amorphous InGaZnO4, Zn atom (bonded to 4 O; 2.95 Å from the defect) at an O vacancy (charge +2; the missing O was bonded to 1 In, 1 Ga and 1 Zn; nearest metals In at 2.1 Å, Zn at 2.2 Å, Ga at 2.4 Å, Zn at 2.9 Å and Zn at 3.0 Å) by r2SCAN (remark: not checked against measurements; a learned potential made the glass; without the cell's charged background, about 0.2 eV higher per unit of positive charge; with the core hole its sign may differ) → ΔE$_B$(Zn 1s, initial state) with respect to the pristine-film Zn average 0.10 eV, initial-state Zn 1s core-level shift (CLS) from the same atom's binding energy in the pristine structure 0.13 eV